{"formula": "GaAsSSe3", "sg": "P1", "case": "on the lattice of InAsSSe3", "xc": "PET-MAD-S 1.6 (machine-learned potential)", "lowest optical-branch frequency at the BZ center (negative for an imaginary mode) [1/cm]": 51.05}